V-Rh compound VRh$_{8}$ [No. 139], under 3 GPa pressure / PET-OMAD-S (machine-learned potential) / volume per atom 13.2 A^3/atom
alpha-CF$_{4}$ / DFT (LDA) / theoretical bandgap 9.50 eV
palladium thallium antimonide (Pd$_{5}$TlSb) [No. 123] / DFT-PBEsol / volume per atom 17.2 A^3/atom
scandium silver gallium sulfide (ScAg$_{2}$GaS$_{4}$) [No. 1] / DFT-r2SCAN / ρ$_{calc}$ 4.177 g/cc / mean distance to the closest neighbouring atom 2.378 Å / a 6.778 Å / unit-cell parameter b 6.875 Å / cell length c 12.93 Å
Ti$_{2}$Si$_{2}$O$_{7}$ [No. 12], with the lattice vectors of Sc$_{2}$Si$_{2}$O$_{7}$ / DFT-PBEsol / theoretical bandgap 0.00 eV
C$_{4}$H$_{9}$NO$_{4}$Se [No. 7] / rVV10 / orientationally averaged effective hole mass (harmonic average) 2.252 m_e
Cd$_{4}$HgSe$_{2}$Te$_{3}$ [No. 160] / DFT-HSE06 / theoretical bandgap 0.74 eV
Al$_{6}$PSb$_{5}$ [No. 47] / DFT-r2SCAN / volume per atom 21.0 A^3/atom